| formula | space group | case | functional | remark | expansion normal to the fault plane [angstrom] |
|---|---|---|---|---|---|
| HfN | Fm-3m | coherent twin boundary through the anions on (111) | r²SCAN | rough | 0.19 |
| midpoint of the 1/6[11-2](111) slip path in a random fcc Ir0.5Rh0.5 alloy | - | in the absence of segregation | r²SCAN | rough | 0.06 |
| tetragonal TiAl | P4/mmm, no. 123 | coherent twin boundary with (111) as the twin plane, εxx = εyy = −2%, with x and y in the plane | r²SCAN | rough | -0.01 |
| cubic BN | F-43m, no. 216 | (110) antiphase boundary, with in-plane displacement from the ideal configuration, n-type, carrier density 10×10²⁰ cm⁻³ | r²SCAN | - | 0.082 |